Calculated properties

Within r²SCAN+U, FePdF5 (P-1, triclinic) is found to have a theoretical energy band gap of 2.0 eV.
Within HSE, Ba2SnTe3 (Imm2, orthorhombic) is found to have a theoretical energy band gap of 1.3 eV.